DFT results

| Crystal | Case | Functional | Remark | Result |
|---|---|---|---|---|
| 2H-aluminium nitride | Os<sub>Al</sub>, net spin 0 μB at charge +1 and 1 μB at charge 0 | r²SCAN | this method missed its lab check | transition level ε(+/0) measured from the VBM 2.69 eV; transition level ε(+/0) measured down from the CBM 2.21 eV |
| an extra Mo atom in amorphous Ga2O3 | mean over cells' lowest sites | PBEsol on r2SCAN geometries | not checked against measurements; a learned potential made the glass; charge or spin leaves the guest in some cells; this method may prefer other sites | transition level ε(5+/4+) measured from the VBM 0.77 eV |